formula; space group; case; theory; remark; result
Au₃Pd₂In; P6̄m2, no. 187; -; optB88-vdW; -; D(E) averaged from about 0.2 eV below to about 0.2 eV above E_F 0.396 states/eV per atom
Y₂MgAl; P4/mmm, no. 123; -; LDA; -; "D(E) averaged from about 0.2 eV below to about 0.2 eV above E_F 0.699 states/eV per atom; mean Fermi velocity ⟨v_F⟩ 2.827 10⁵ m/s"
Ge5C3; Cm; -; r2SCAN+SOC; -; D(E) averaged from about 0.2 eV below to about 0.2 eV above E_F 0.100 states/eV per atom
WTa3; Cmmm; -; GAM; -; "D(E) averaged from about 0.2 eV below to about 0.2 eV above E_F 1.058 states/eV per atom; mean Fermi velocity ⟨v_F⟩ 4.739 10⁵ m/s; directionally averaged bare plasma frequency 6.890 eV; orientationally averaged ρλ figure of merit 6.148 10⁻¹⁶ Ω m²"
PdIn₂SnBi; P3m1, no. 156; -; LDA (VWN); -; D(E) averaged from about 0.2 eV below to about 0.2 eV above E_F 0.469 states/eV per atom
LaRhIn5; P4/mmm; -; GGA-PBEsol; -; D(E) averaged from about 0.2 eV below to about 0.2 eV above E_F 0.347 states/eV per atom
Ti₂CoH₂; I4/mmm, no. 139; -; r²SCAN; -; "D(E) averaged from about 0.2 eV below to about 0.2 eV above E_F 0.516 states/eV per atom; spin polarization near E_F 56.77 %; largest single-site spin moment (m_max) 1.391 μ_B"
W2Ru3Cu3; Amm2; -; r2SCAN+SOC; -; D(E) averaged from about 0.2 eV below to about 0.2 eV above E_F 0.622 states/eV per atom
La₂CuAu; R3̄m, no. 166; in the La₂PtAu lattice; r2SCAN+SOC; -; "D(E) averaged from about 0.2 eV below to about 0.2 eV above E_F 1.539 states/eV per atom; mean Fermi velocity ⟨v_F⟩ 1.803 10⁵ m/s"
MoVS₂Se₂; P6̄m2, no. 187; -; GGA-PBEsol; -; "D(E) averaged from about 0.2 eV below to about 0.2 eV above E_F 0.403 states/eV per atom; spin polarization near E_F -46.75 %; largest single-site spin moment (m_max) 0.962 μ_B"
YCu₂GeSi; I4mm, no. 107; -; AM05; -; "D(E) averaged from about 0.2 eV below to about 0.2 eV above E_F 0.229 states/eV per atom; Voigt–Reuss–Hill shear modulus 71.53 GPa; E_VRH 180.2 GPa; elastic modulus C11 215.9 GPa; elastic modulus C12 57.61 GPa; elastic modulus C13 92.26 GPa"
Pt₄Ag; R3̄m, no. 166; -; WC; -; D(E) averaged from about 0.2 eV below to about 0.2 eV above E_F 1.354 states/eV per atom
RuCoGaGe; F-43m; -; AM05; -; "D(E) averaged from about 0.2 eV below to about 0.2 eV above E_F 0.464 states/eV per atom; mean Fermi velocity ⟨v_F⟩ 3.097 10⁵ m/s; directionally averaged bare plasma frequency 4.359 eV; orientationally averaged ρλ figure of merit 16.79 10⁻¹⁶ Ω m²"
Pr₂Ag₂ZnHgGa₄; C222, no. 21; -; GGA-PBEsol; -; "D(E) averaged from about 0.2 eV below to about 0.2 eV above E_F 1.811 states/eV per atom; spin polarization near E_F 75.83 %; largest single-site spin moment (m_max) 2.014 μ_B"
TaWSe₂Te₂; P3m1, no. 156; biaxial ε_∥ = +0.5%, (0001) plane; rVV10; -; "D(E) averaged from about 0.2 eV below to about 0.2 eV above E_F 0.531 states/eV per atom; strain-induced change in total energy 0.584 meV/atom; average in-plane stress (tensile positive) 0.769 GPa"
CuZn₂Al; Pmmn, no. 59; -; optB86b-vdW; -; D(E) averaged from about 0.2 eV below to about 0.2 eV above E_F 0.204 states/eV per atom
LuPd2Sn; Fm-3m; +0.75% shear strain between [001] and [110]; vdW-DF-cx; -; "D(E) averaged from about 0.2 eV below to about 0.2 eV above E_F 0.441 states/eV per atom; mean Fermi velocity ⟨v_F⟩ 5.764 10⁵ m/s; strain-induced change in total energy 0.158 meV/atom; tangential stress 0.376 GPa"
NbS; P6̄m2, no. 187; biaxial ε_∥ = +1%, (101̄0) plane; GGA-PBEsol; -; "D(E) averaged from about 0.2 eV below to about 0.2 eV above E_F 0.614 states/eV per atom; mean Fermi velocity ⟨v_F⟩ 5.773 10⁵ m/s; strain-induced change in total energy 3.131 meV/atom; average in-plane stress (tensile positive) 3.632 GPa"
NbIrCo₂; P4/mmm, no. 123; biaxial ε_∥ = +1.6%, (110) plane; HSE; -; "D(E) averaged from about 0.2 eV below to about 0.2 eV above E_F 0.320 states/eV per atom; mean Fermi velocity ⟨v_F⟩ 5.182 10⁵ m/s; strain-induced change in total energy 11.80 meV/atom; average in-plane stress (tensile positive) 9.143 GPa"
SnGe₃C₂; Cm, no. 8; -; r²SCAN; -; D(E) averaged from about 0.2 eV below to about 0.2 eV above E_F 0.272 states/eV per atom
Zn₂Ni₃As; R3̄m, no. 166; -; HSE; doubtful: the average over energy may be far from the value at the Fermi level itself, and can even change the other way; D(E) averaged from about 0.2 eV below to about 0.2 eV above E_F 0.398 states/eV per atom
Sr₂BeP₂; Cmc2₁, no. 36; -; GGA-PBEsol; -; "D(E) averaged from about 0.2 eV below to about 0.2 eV above E_F 0.097 states/eV per atom; Voigt–Reuss–Hill shear modulus 29.97 GPa; E_VRH 74.67 GPa; Voigt-Reuss-Hill Poisson ratio ν_VRH 0.246; isotropic aggregate V_P 5.091 km s⁻¹; v_t (polycrystal) 2.957 km s⁻¹"
ZrTi2NbN4; P4/mmm; -; HSE; -; D(E) averaged from about 0.2 eV below to about 0.2 eV above E_F 0.342 states/eV per atom
TaTiSi2C4; P3m1; -; r²SCAN; -; D(E) averaged from about 0.2 eV below to about 0.2 eV above E_F 0.277 states/eV per atom